{"compound": "Hf3S5Te", "system": "substitutional Bi impurity at the Te site (Bi_Te) in a sheet, on 1 of 4 sublattice sites", "method": "DFT-PBE", "remark": "doubtful", "electron work function [eV]": 5.27}